DFT results

MS2 gives cubic Ga₄Bi₃Sb (gallium bismuth antimonide) [P4̄3m] (remark: doubtful: it includes the strain energy of another functional's geometry) a mixing energy relative to GaSb and GaBi in the F4̄3m structure of 3.126 meV/atom. PBEsol gives trigonal YLaAl₂Si₂ (yttrium lanthanum aluminum silicide) [P3̄m1] (keeping the CaLaAl₂Si₂ lattice) a ρ(300 K) of 26 micro-ohm cm. r²SCAN predicts that Cs2Mg2PSb [P4mm] has a calculated direct gap Eg,dir of 1.368 eV. PET-MAD-S 1.6 (machine-learned potential) gives trigonal Ti₃RuAl₂N₂ (titanium ruthenium aluminum nitride) [P3m1] (remark: without LO-TO splitting) a maximum zone-center phonon frequency (no LO-TO splitting) of 596 cm-1. LAK gives rhombohedral ZnCP₂ [R3̄m] a density of states within about 0.2 eV of the Fermi energy of 0.318 states/eV per atom and an average Fermi velocity of 6.751 10⁵ m/s. r²SCAN gives YGaF6 [Fm-3m] (+2% biaxial strain in the (001) plane) a static relative permittivity of 6. r²SCAN+rVV10 predicts that tetragonal Rh-Ir compound RhIr₂ [I4/mmm] has a V/N of 14 Å³ per atom. GW (G0W0@HSE06) predicts that rhombohedral CaAl₂TiO₆ (calcium aluminum titanium oxide) [R3] has a calculated Eg of 6.0 eV. PBEsol gives tetragonal Ta-W-Cr compound Ta₄WCr [P4/mmm] a V/N of 16 Å³ per atom. PBEsol gives tetragonal YZrO₂ (yttrium zirconium oxide) [P4/mmm] a lowest ω_opt(Γ) (< 0 if imaginary) of -143.1 cm-1. r²SCAN+D3(BJ) gives LiInO2 [I-42d] an average electronic part of the relative permittivity of 3.720, an orientationally averaged refractive index in the long-wavelength limit of 1.929 and a Δn (ne − no) of 0.039. HSE06 predicts that Au4Pb4Bi3Sb [P-43m] has a calculated Eg of 0.0 eV.